Simulation summary

compound & case & functional & remark & activation barrier from the separately adsorbed reactants [eV] \\
\hline
hydrogen abstraction from HCOOH* by acac*, yielding HCOO* and Hacac*, on Ru(0001) & Hacac: acetylacetone (enol), acac: acetylacetonate & RPBE//rev-vdW-DF2 & - & 0.43 \\
the reaction Al(CH3)3Br* + MoO2Br* → Al(CH3)2Br* + MoO2(CH3)Br* on Mo(110) & - & RPBE//rev-vdW-DF2 & an adsorbate has partly split; a pose with a barely broken bond is lower; the path may rise further; only an estimate, as no saddle converged; a reactant or product has no intact minimum; further bonds break past the saddle & 0.92 \\